First-principles data

a Si vacancy near the interface of SiO2 on the polar faces of 4H-SiC (model 3), 0.6 Å into the 4H-SiC from interface 1, the Si face, (0001), of 4H-SiC against SiO2, at a site bonded to 3 C + 1 O by TASK (remark: one site in one model; one charge is only metastable; includes a wider rearrangement of the stack; the same calculation in HSE06 missed its lab check) -> -3/-4 CTL referenced to the 4H-SiC VBM 3.26 eV